crystal; space group; system; functional; remark; result
interstitial Nb solute atom in hydrogen-containing amorphous silicon nitride (SiN:H, 20% H); -; q = +3, midgap Fermi level, mean over the most stable site in each supercell; HSE06 on r2SCAN geometries; "not checked against measurements; the glass is a bond-switching model; the guest binds to a flaw of the glass in some cells"; solution energy relative to a free Nb atom -2.66 eV
NiSi2; Fm-3m; Ca on Si's site, rich limits set by the pure elements or spontaneous vacancies, ignoring other compounds; PBEsol on r2SCAN geometries; not checked against measurements; "Ca impurity formation energy in the Ni-rich limit, referenced to bulk Ca 0.64 eV; Ca impurity formation energy in the Si-rich limit, referenced to bulk Ca 1.32 eV"
pentatitanium trisilicide; P6₃/mcm; Zr atom occupying a Si lattice site (Zr_Si), chemical potentials bounded by the elemental phases or spontaneous vacancy formation, competing compounds not considered; RPBE on r2SCAN geometries; not checked against measurements; "Zr impurity formation energy in the Ti-rich limit, referenced to bulk Zr 1.96 eV; Zr impurity formation energy in the Si-rich limit, referenced to bulk Zr 3.96 eV"
niobium trialuminide; I4/mmm; Be atom occupying an Al lattice site (Be_Al), most stable of the symmetry-inequivalent sites, chemical-potential limits from the pure elements or the onset of spontaneous vacancies, other compounds neglected; optB86b-vdW on r2SCAN geometries; not checked against measurements; "Be impurity formation energy in the Nb-rich limit, referenced to bulk Be 0.14 eV; Be impurity formation energy in the Al-rich limit, referenced to bulk Be 0.70 eV"
iridium monosilicide; Pnma; Zn interstitial (Znᵢ); r²SCAN; not checked against measurements; solution energy of Zn relative to bulk Zn 2.09 eV
titanium disilicide; Fddd; Cr atom occupying a Si lattice site (Cr_Si), chemical potentials bounded by the elemental phases or spontaneous vacancy formation, competing compounds not considered; optB86b-vdW on r2SCAN geometries; not checked against measurements; "Cr impurity formation energy in the Ti-rich limit, referenced to bulk Cr 1.04 eV; Cr impurity formation energy in the Si-rich limit, referenced to bulk Cr 1.87 eV"
tantalum mononitride; P6̄m2; V_Ta–Br complex, Br adjacent to 6 N and 7 Ta, including the cost of creating the vacancy, HBr as Br source with H₂ as by-product, elemental reservoir for the removed Ta; r2SCAN+rVV10 on rescaled r2SCAN geometries; not checked against measurements; "heat of solution without zero-point correction 8.56 eV; heat of solution with the ZPE correction calculated in r2SCAN 8.57 eV"
zirconium disilicide; Cmcm; O interstitial (Oᵢ), most favorable position, O surrounded by 1 Si and 1 Zr atoms, supplied by H₂O decomposition with H₂ evolution; PBEsol on rescaled r2SCAN geometries; not checked against measurements; "heat of solution without zero-point correction 1.50 eV; heat of solution with the ZPE correction calculated in r2SCAN 1.29 eV"